Calculated properties

crystal, symmetry, system, functional, remark, result
stannite-type CuZn2InSe4, -, "(101) surface plane, terminated by half a layer of Cu, with Se beneath, from the bulk band edges", HSE06 hybrid DFT, -, electron affinity (EA) 4.41 eV
CsGaSe3, "P21/c, no. 14", Ga monovacancy (VGa), HSE06 hybrid DFT, -, transition level ε(+1/−1) measured from the VBM 1.03 eV; transition level ε(+1/−1) measured down from the CBM 1.70 eV
cubic TiP2O7, "Pa-3, no. 205", "(100) surface plane, O-terminated, with P beneath", r2SCAN meta-GGA, -, filled surface-state position with respect to the VB maximum 1.09 eV; average surface stress (fxx + fyy)/2 (positive in tension) 2.6 N/m
ZB GaAs, -, O-vacancy pair (OAs–VGa), r2SCAN meta-GGA, -, acceptor ionization energy (0/−1) 0.10 eV; transition level ε(−1/−2) measured from the VBM 0.33 eV
CaZr2TeO8, Cmmm, Te on Zr's site, r2SCAN with HSE06 band edges, further charges may be stable, emission linewidth at room temperature for electron capture by the +1 charge state 0.69 eV
K2Zr(BO3)2, R-3m, Zr on K's site, HSE06 hybrid DFT, -, acceptor ionization energy (0/−1) 4.98 eV; transition level ε(0/−1) measured down from the CBM 0.32 eV
cubic antiperovskite Na3OCl, -, F atom occupying an O lattice site (FO), HSE06 hybrid DFT, further charges may be stable, transition level ε(+1/0) measured from the VBM 3.56 eV; donor ionization energy (+1/0) 0.03 eV
rocksalt HfN, "Fm-3m, no. 225", "neutral Hf monovacancy (VHf), hafnium chemical potential at its upper limit", r2SCAN meta-GGA, -, formation energy 1.25 eV
Zr3Sn2Se8, C2/m, interstitial Zr, r2SCAN+rVV10 with HSE06 band edges, further charges may be stable, transition level ε(+4/+3) measured from the VBM 0.86 eV; transition level ε(+4/+3) measured down from the CBM 0.03 eV; transition level ε(+3/+2) measured from the VBM 0.88 eV; transition level ε(+3/+2) measured down from the CBM 0.02 eV; transition level ε(+2/+1) measured from the VBM 0.89 eV; transition level ε(+2/+1) measured down from the CBM 0.01 eV
NbS3-I, -, "O atom occupying a S lattice site (OS), Wyckoff 2i, x = 0.38, y = 0.38, z = 0.19, growth conditions giving the defect its lowest formation energy", r2SCAN+rVV10 with HSE06 band edges, -, energy of formation for net charge +2 with the electron chemical potential at the VBM 0.32 eV; energy of formation for net charge +1 with the electron chemical potential at the VBM 0.65 eV; energy of formation for net charge 0 with the electron chemical potential at the VBM 1.35 eV; energy of formation for net charge -1 with the electron chemical potential at the VBM 2.27 eV; energy of formation for net charge -2 with the electron chemical potential at the VBM 3.70 eV
tetragonal SrZrO3, I4/mcm, La on Sr's site, r2SCAN with HSE06 band edges, "further charges may be stable; The perfect crystal gains by a distortion that a defect or a carrier set off in another calculation, so it is probably unstable at 0 K, and these numbers are for the undistorted form", number of unpaired electrons (q = +1) 0.00; number of unpaired electrons (q = 0) 1
o-P2O5, -, "N atom occupying an O lattice site (NO), site 16b, x/a = 0.07, y/b = 0.36, z/c = 0.47", HSE06 hybrid DFT, -, acceptor ionization energy (0/−1) 2.50 eV; transition level ε(0/−1) measured down from the CBM 5.12 eV
TlAgO2, "R-3m, no. 166", -, r2SCAN meta-GGA, -, electronic density of states N(EF) with SO coupling 0.13 per eV per atom
YCuSe2, "P2/m, no. 10", "Br atom occupying a Se lattice site (BrSe), defect at 2m (0.25, 0, 0.67), formation energy minimized over allowed chemical potentials", r2SCAN with HSE06 band edges, further charges may be stable, energy of formation for net charge +1 with the electron chemical potential at the VBM 0.13 eV; energy of formation for net charge 0 with the electron chemical potential at the VBM 1.71 eV
Cu2RuO5, "C2/m, no. 12", "(001) surface plane, O-terminated, with Ru beneath", r2SCAN meta-GGA, -, work function 5.93 eV
CaAlTaO5, C2/c, "(110) surface, ending in O over Ca", r2SCAN meta-GGA, -, filled surface-state position with respect to the VB maximum 0.41 eV; average surface stress (fxx + fyy)/2 (positive in tension) -1.0 N/m
Cd4SeS3, "R3m, no. 160", "Se antisite on the Cd site (SeCd), 3a (0, 0, 0.5)", DD-RSH-CAM, further charges may be stable, transition level ε(+2/+1) measured from the VBM 0.35 eV; transition level ε(+2/+1) measured down from the CBM 1.88 eV; transition level ε(+1/0) measured from the VBM 0.71 eV; donor ionization energy (+1/0) 1.51 eV; acceptor ionization energy (0/−1) 2.03 eV; transition level ε(0/−1) measured down from the CBM 0.19 eV
Ag2SnSe2S, Cmc21, Sn vacancy, r2SCAN+rVV10 with HSE06 band edges, -, number of unpaired electrons (q = -1) 1
ScGa, "Cmcm, no. 63", "(001) surface plane, ScGa-terminated, with ScGa beneath", r2SCAN meta-GGA, -, average surface stress (fxx + fyy)/2 (positive in tension) 1.0 N/m
Sr3Pt2O6, "C2/c, no. 15", "(010) surface plane, Sr2O2-terminated, with Sr beneath, from the bulk band edges", r2SCAN meta-GGA, -, electron affinity (EA) 1.05 eV
CrPSe2S2, "C2/m, no. 12", -, r2SCAN+rVV10, -, exfoliation energy per unit area 16.9 meV/Å²; energy cost per atom of exfoliating a layer 57 meV per atom; monolayer ionization energy 5.64 eV; electron affinity (EA) of a single layer 4.67 eV
Ba2ZnTeO6, "Fm-3m, no. 225", "(100) surface plane, terminated by half a layer of Ba, with O beneath", r2SCAN meta-GGA, -, outward relaxation of surface Ba atoms relative to the slab center -0.20 Å
ZnS2, Pa-3, "(210) surface, ending in half a plane of Zn over S", r2SCAN meta-GGA, -, outward relaxation of surface Zn atoms relative to the slab center -0.84 Å
Li3P7, "P212121, no. 19", "Si atom occupying a P lattice site (SiP), lattice site 4a (0.03 0.94 0.57), growth environment most favourable for its incorporation", r2SCAN with HSE06 band edges, further charges may be stable, energy of formation for net charge 0 with the electron chemical potential at the VBM 1.76 eV; energy of formation for net charge -1 with the electron chemical potential at the VBM 2.38 eV
monoclinic Ga2O3, -, S-H pair (S_O–H_i), r2SCAN meta-GGA, -, transition level ε(+3/+1) measured from the VBM 0.37 eV
barium fluorapatite (Ba5(PO4)3F), -, "(0001) surface plane, terminated by half a layer of Ba, with 3 O beneath, from the bulk band edges", r2SCAN meta-GGA, -, electron affinity (EA) -0.60 eV
MgZnO2, "I-42d, no. 122", "(110) surface plane, MgZnO2-terminated, with MgZnO2 beneath, from the bulk band edges", r2SCAN meta-GGA, -, IP 5.99 eV
BaIn2As2, "P2/m, no. 10", "(210) surface plane, In-terminated, with 2 In beneath, from the bulk band edges", r2SCAN+rVV10, -, electron affinity (EA) 3.06 eV
CdSbP, "C2, no. 5", self-trapped hole (STH), r2SCAN+rVV10, no self-trapped carrier was found, stabilisation energy of the self-trapped state 0.00 eV
Zr5Sn3P, P63/mcm, "(0001) surface, ending in Zr3Sn3 over Zr2P and, on the other side, ending in Zr2P over Zr3Sn3", r2SCAN meta-GGA, -, average surface formation energy 1.64 J m-2; mean tensile surface stress τ (in-plane average) 1.3 N/m
TaB, "Cmcm, no. 63", dilute O atom occupying a B lattice site (OB), r2SCAN meta-GGA, with a chemical potential of -1.6 eV for the replaced atom, solution energy E_sol (elemental solute reference) -1.11 eV
Pd3P2S8, "P-3m1, no. 164", S interstitial (S_i), r2SCAN+rVV10 with HSE06 band edges, -, transition level ε(+2/+1) measured from the VBM 0.45 eV; transition level ε(+2/+1) measured down from the CBM 2.14 eV; transition level ε(+1/0) measured from the VBM 0.70 eV; donor ionization energy (+1/0) 1.90 eV; acceptor ionization energy (0/−1) 2.07 eV; transition level ε(0/−1) measured down from the CBM 0.53 eV